{"formula": "ZrNI", "sg": "R-3m, rhombohedral", "case": "biaxial ε_∥ = -1%, (0001) plane", "xc": "r²SCAN+rVV10", "V/N [Å^3/atom]": 20.8}
{"formula": "ordered Sn0.5Si4.5C", "sg": "P3, trigonal", "case": "biaxial ε_∥ = -1%, (0001) plane", "xc": "GFN1-xTB (tight binding)", "computed band gap E_g [eV]": 0.68}
{"formula": "LiAg2Pb", "sg": "Fm-3m, cubic", "case": "constrained to the LiAg2Sn lattice", "xc": "DFT (PBE)", "average distance from each atom to its closest neighbor [angstrom]": 2.894, "avg. NN distance at the Pb site (8 neighbors) [angstrom]": 2.894}
{"formula": "Ga2AlNAs2", "sg": "P3m1, trigonal", "xc": "DFT (PBEsol)", "V/N [Å^3/atom]": 18.6}
{"formula": "AuGaTe2", "sg": "R3m, rhombohedral", "xc": "PET-OMat-S (machine-learned potential)", "min. optical phonon freq. at Γ (imag. as negative) [cm^-1]": 29.73}
{"formula": "LaYIn2O6", "sg": "P3m1, trigonal", "xc": "MACE-MPA-0 (machine-learned potential)", "min. optical phonon freq. at Γ (imag. as negative) [cm^-1]": 49.16}
{"formula": "GdCoNi4", "sg": "Cmmm, orthorhombic", "case": "uniaxial [100] strain of +1.5%", "xc": "r²SCAN+rVV10", "computed band gap E_g [eV]": 0.00}
{"formula": "WMo3S3Se5", "sg": "P3m1, trigonal", "xc": "GFN1-xTB (tight binding)", "remark": "doubtful: it relaxed to a cell whose proportions differ from the given one's by over 8%", "computed minimum vertical band gap [eV]": 0.666}
{"formula": "K2PtC2", "sg": "P-3m1, trigonal", "case": "+2% (0001) biaxial strain, out-of-plane dimension fixed", "xc": "DFT (PBEsol)", "strain energy E_s [meV per atom]": 2.970, "mean in-plane stress (negative in compression) [GPa]": 1.055}
{"formula": "zinc-blende HgSe", "sg": "F-43m", "case": "+1.5% biaxial strain in the (001) plane", "xc": "DFT (r2SCAN)", "volumetric mass density [g/cm3]": 7.807, "average distance from each atom to its closest neighbor [angstrom]": 2.684, "minimum first-shell distance around Hg [angstrom]": 2.684, "longest center-to-vertex distance in the Hg coordination polyhedron [angstrom]": 2.684, "ε_⊥ (normal to the (001) plane) [%]": -2.347, "lab value": "unstrained HgSe (sphalerite, F-43m): density = 8.25 g/cm³"}
{"formula": "InGa3N3As", "sg": "Cm, monoclinic", "xc": "GFN1-xTB (tight binding)", "G_Hill [GPa]": 33.44, "aggregate Young's modulus Y (VRH) [GPa]": 87.87, "VRH Poisson's ratio": 0.314, "H_V (empirical estimate) [GPa]": 5.049, "longitudinal wave velocity of the polycrystalline aggregate [km/s]": 4.649, "polycrystalline transverse sound velocity [km/s]": 2.421}
{"formula": "TiBiFe2O6", "sg": "R3, rhombohedral", "case": "under an applied pressure of 1.5 GPa", "xc": "PET-OMat-S (machine-learned potential)", "remark": "not the ground state", "V/N [Å^3/atom]": 12.0}
{"formula": "La5AlO9", "sg": "P3m1, trigonal", "xc": "SevenNet-l3i5 (machine-learned potential)", "V/N [Å^3/atom]": 15.5}
{"formula": "Fe2CoPt", "sg": "Pmmm, orthorhombic", "xc": "DFT (PBEsol)", "volumetric mass density [g/cm3]": 12.48, "average distance from each atom to its closest neighbor [angstrom]": 2.495, "unit cell dimension a [angstrom]": 2.637, "b-axis lattice constant [angstrom]": 3.519, "c-axis length [angstrom]": 5.244, "avg. NN distance at the Pt site (12 neighbors) [angstrom]": 2.617}
{"formula": "B2 CoAl", "sg": "Pm-3m", "case": "+1% biaxial strain in the (110) plane", "xc": "PET-MAD-S 1.6 (machine-learned potential)", "V/N [Å^3/atom]": 11.4}
{"formula": "TaNbP2", "sg": "Pc", "case": "+1.5% biaxial strain in the (001) plane", "xc": "DFT (PBEsol)", "longest center-to-vertex distance in the P coordination polyhedron [angstrom]": 2.548, "ε_⊥ (normal to the (001) plane) [%]": -1.407}